B2GP-PLYP-D3(BJ)//ωB97X-D3(BJ) gives the In(NH2)⁺ + NH2 + 2e⁻ channel in electron ionization of gas-phase In(NH2)2 (remark: not checked against measurements) a reaction threshold energy from thermochemistry at 0 K of 8.99 eV.
DFT-PBEsol predicts that Mo substituting for Si at the tetragonal MoSi2(110)/Ta-terminated WC-type TaN(0001) coincidence interface (one antisite atom per 0.71 nm², matched at 4:9 surface cells, rotated by 0.1°, TaN strained by 2.8% and 2.5%) (remark: the same calculation in r2SCAN missed its lab check; an idealized interface, with no sites tried inside the TaN; the conductor would break within itself first) has a Rice–Wang strengthening energy per antisite atom on the MoSi2 fracture surface (positive if strengthening, negative if embrittling) of -0.11 eV.
transition-state theory on rev-vdW-DF2//r²SCAN+rVV10 predicts that bis(cyclopentadienyl)ruthenium adsorbed on a full inhibitor layer of acetic acid (bound by AcOH + OH* → C2H3O2* + H2O; 3.4 per nm²), less one molecule per cell, on amorphous SiO2 with 4.1 OH/nm² (1.45 nm² cell) (remark: not checked against measurements; one patch of a glass that a learned potential made; the slab has a lower form; with estimated vibrations) has an Arrhenius activation energy for molecular desorption (250 °C) of 0.44 eV, a log10 k_des (k_des in s⁻¹) for desorption of the intact molecule at 150 °C of 11.1, a log10 k_des (k_des in s⁻¹) for desorption of the intact molecule at 250 °C of 12.1 and a log10 k_des (k_des in s⁻¹) for desorption of the intact molecule at 350 °C of 12.7.
B2GP-PLYP-D3(BJ)//ωB97X-D3(BJ) predicts that the gas-phase dissociation BH(OEt) → BH + OEt (remark: not checked against measurements; a structure keeps a stray imaginary mode) has a dissociation energy at 0 K of 5.21 eV.
transition-state theory on HSE06-D3(BJ)//r²SCAN+rVV10 gives the reaction N-H* + LaCp3 → N-La(C5H5)2* + CpH (LaCp3 = tris(cyclopentadienyl)lanthanum) on a-Si3N4 with 4.3 NH2/nm² and 4.3 NH/nm² (1.16 nm² cell, gas at 10 Pa) (remark: r2SCAN+rVV10 missed its lab check on sticking probabilities; crowded by its periodic images; its edge-sharing tetrahedra may be unusually reactive; one patch of a glass that a learned potential made; the slab has a lower form) a log₁₀ of the net reaction rate per surface site (s⁻¹) at 150 °C, side reactions ignored of 3.0, a log₁₀ of the net reaction rate per surface site (s⁻¹) at 250 °C, side reactions ignored of 4.0, a log₁₀ of the net reaction rate per surface site (s⁻¹) at 350 °C, side reactions ignored of 4.0 and a log₁₀ of the net reaction rate per surface site (s⁻¹) at 450 °C, side reactions ignored of 3.6.
r²SCAN on r²SCAN+rVV10 geometries gives an I atom (bonded to Si, and to Si of the surface) of intact adsorbed SiH2I2 on clean NiSi(010) slab (Miller indices referred to the Pnma cell with b shortest) (coverage 0.89 per nm²) (remark: the thin slab distorts; the surface is metastable, as it has a lower form; partly dissociated, with a bond stretched by over 18%; at best metastable, as a reacted form is lower) a ground-state partial charge on I from Bader analysis of -0.44 e, a Bader charge of I with the core hole (hole charge included) of 0.01 e and an adsorbate's uptake of Bader electrons in response to core ionisation (overstates the charge transfer) of 0.64.
optB88-vdW//rev-vdW-DF2 predicts that the decomposition of adsorbed SiI2N(C(CH3)(NCH3))(CH3) to adsorbed SiIN(C(CH3)(NCH3))(CH3) and adsorbed I over the Ru/Si-terminated (110) surface of RuSi in the CsCl structure (remark: not checked against measurements) has a reaction energy relative to isolated adsorbed species, without coadsorbate interactions of -0.32 eV.
r²SCAN+rVV10//rev-vdW-DF2 gives CFO(ads) → CO(ads) + F(ads) on the W(110) surface (remark: the same calculation in rev-vdW-DF2 missed its lab check) a forward activation barrier from the adsorbed reactant of 0.27 eV.
DFT-HSE06 predicts that a F_{O}-V_{Ga} pair in monoclinic Ga2O3 (charge 0, spin 1, on the Ga site with 4 O at a mean 1.84 Å and the O site with 3 Ga at a mean 1.91 Å, about C1 symmetry, nucleus: Ga with 4 O at 1.83 to 1.86 Å, 6.23 Å from the atom with the most spin) has a C_Q(⁶⁹Ga) of -21.4 MHz, an asymmetry of the EFG tensor of 0.14, a net spin within the atom's Voronoi cell of -0.005 electrons, a s-projected spin magnetization within the atom's PAW sphere of -0.003 electrons, an integrated p spin density inside the atomic PAW sphere of -0.006 electrons and an integrated d spin density inside the atomic PAW sphere of 0.003 electrons.
HSE06 (relaxed in HSE06) predicts that F on O's site in amorphous In-Ga oxide (In:Ga = 1:5) (at an O site originally bonded to Ga at 1.89 Å, Ga at 1.93 Å, Ga at 2.06 Å, Ga at 2.28 Å) (remark: a learned potential made the glass; not checked against measurements; one site in one model; includes a lasting rearrangement of the glass) has a transition level ε(-/+) measured down from the CBM of -0.77 eV.
B3LYP-D4/C-PCM predicts that the second transition state in the aqueous cleavage of the Si-N bond of Si(NHSiH3)2F-NHSiH3 (a cluster model of silicon nitride) by HF2⁻ with NH4⁺ (3 further explicit waters, etchant at 1 mol/L, its parts already together, associative path; at this point: 2 H transfers) has a Si–N_LG distance (LG: leaving group) of 1.801 Å and a magnitude of the imaginary wavenumber of 341 cm^-1.
ωB97M-V//ωB97X-D3(BJ) predicts that the gas-phase dissociation ZnCl(OPh) → ZnCl + OPh (remark: not checked against measurements) has a dissociation energy at 0 K of 2.87 eV.